DFT results

formula  system  method  remark  result
amorphous SiO2 with 4.1 Si-CH3 per nm²  etch step (*O)2Si(CH3)2 + HF(g) + NH3(g) → (*O)SiF(CH3)2 + *OH + NH3(g) (HF breaking the Si-O back bond, with NH3 as the proton's relay), at the Si that starts bonded to O at 1.64, O at 1.65, C at 1.84 and C at 1.85 Å, whose 1.64 Å bond breaks, 1.45 nm² cell  transition-state theory on rev-vdW-DF2//r²SCAN+rVV10  r2SCAN+rVV10 missed its lab check on barriers; may include the release of crowding strain; one patch of a glass that a learned potential made; one site of one small amorphous model  log10 of the rate constant in s⁻¹ for reaction from the adsorbed state at 25 °C -3.8; log10 of the rate constant in s⁻¹ for reaction from the adsorbed state at 250 °C 2.4; log10 of the rate constant in s⁻¹ for reaction from the adsorbed state at 600 °C 5.7
CH4 adsorbed on GaN(10-10), with one OH on each top Ga and one H on each top N  coverage 1.01 per nm², intact  r²SCAN+rVV10  -  E_def(surface) 0.01 eV; adsorbate strain energy (distortion/interaction analysis) 0.00 eV; adsorbate-surface interaction energy E_int at the adsorbed geometry -0.21 eV; non-local dispersion part of the adsorption energy -0.12 eV; change in vibrational zero-point energy (ZPE) due to adsorption 0.04 eV; maximum harmonic frequency of the adsorbate 3137 cm⁻¹
SiHCl3 adsorbed on silicon-terminated CoSi2(111) with a precoverage of 3.4 ethylcyclopentadienyl per nm²  cell cross-section 1.49 nm^2  rev-vdW-DF2  the layer has a lower arrangement that the search missed  Bader net charge Q_ads -0.01 e; work function change upon adsorption, ΔΦ 0.21 eV; maximum harmonic vibrational wavenumber of the adsorbate 2249 cm⁻¹
NO on acac-precovered Rh(111) (1.9 acac/nm²)  1.57 nm² cell, acac: acetylacetonate  r²SCAN+rVV10//rev-vdW-DF2  the same calculation in rev-vdW-DF2 missed its lab check on clean surfaces; the slab's lower magnetic state isn't used; the clean surface's cell may differ in width  change in adsorption energy relative to the clean surface (positive = weaker binding) -0.07 eV
subsurface O_i below the stepped Ru(10-15) surface  O coverage 14.8 atoms/nm² (15 per cell), most weakly bound atom at its most stable subsurface site within 2.15 Å of the surface, the rest staying adsorbed  r²SCAN+rVV10 on rescaled rev-vdW-DF2 geometries  the same calculation in rev-vdW-DF2 missed its lab check on pure metals  relative energy (on-surface oxygen taken as zero) 1.66 eV
the gas-phase protolysis MoCp2Cl2 + HI → MoCpCl2I + CpH  -  ωB97X-D3(BJ)  -  first reactant's reacting Mo–C bond length 2.22 Å; MBO(Mo–C) for the reacting bond in the first reactant 2.61; Mo Hirshfeld charge (first reactant) 0.50 e; length of the reacting H–I bond in the second reactant 1.61 Å; Mayer bond order of the second reactant's reacting hydrogen–iodine bond 0.99
O vacancy near the amorphous La2O3/amorphous HfO2 interface  interface 2, depth 0.4 Å into a-HfO2, CN(Hf) = 3, CN(La) = 1  HSE  one site in one model; the glass itself may hold the carrier; not converged with the cell's size; this method missed its lab check; includes rebonding  vertical CTL (-1 → -2) referenced to the VBM of a-La2O3 4.96 eV; reorganisation energy released in charge state -2 after vertical charge transition from -1 0.68 eV; vertical CTL (-2 → -1) referenced to the VBM of a-La2O3 2.99 eV; reorganisation energy released in charge state -1 after vertical charge transition from -2 1.28 eV; ΔQ (-1/-2) 12.1 amu^½ Å
bare Mo(110)  band of the umbrella of CH3 bonded to Al and Mo (one mode per cell) at the reacting site after the step AlMe3 → AlMe2* + Me*, 1.1 nm² cell  rev-vdW-DF2  not checked against measurements; the product may have lower forms  surface-normal component of the infrared intensity per cell 0.0 km/mol